First-principles data

r2SCAN run on La3CoSb4Te2 (P21/m) finished: volume per atom = 28.9 Å³ per atom
r²SCAN+rVV10 run on BaIN3Zr2 (P4/nmm, #129) finished: volume per atom = 19.7 Å³ per atom
r2SCAN run on As4Pa2Zn (I-42d, #122) finished: formation enthalpy = -0.72 eV atom⁻¹
HSE06 run on cubic perovskite caesium tantalate finished: calculated bandgap = 3.12 eV
r²SCAN+rVV10 run on uranium oxide tetrafluoride (UOF4) (R3m, #160) finished: formation enthalpy = -3.46 eV atom⁻¹; vs expt.: UOF4 (phase not stated): formation enthalpy -1924.6 kJ/mol (298.15 K)
PBEsol+DMFT at 600 K with U = 8.5 eV and a fixed double counting run on SrNi5 (P6/mmm), u: 8.5, double counting: fixed, kelvin: 600 finished: magnetic-ion share of the DMFT DOS at the gap edge where that share is smaller (0 if gapless or if a wide band sets the gap) = 0.0 %
r²SCAN+rVV10 run on ordered AgTe2I0.5Br0.5 (C2, #5) finished: calculated bandgap = 1.04 eV
HSE06 run on Co2O5Sr2 (Amm2, #38) finished: calculated bandgap = 1.74 eV